Calculated properties

HSEsol predicts that SrZrIrAl (space group F-43m) has an atomic volume of 18.8 Å3/atom.
r2SCAN+rVV10 predicts that NbMoTe4 (space group P-3m1) has an atomic volume of 26.6 Å3/atom.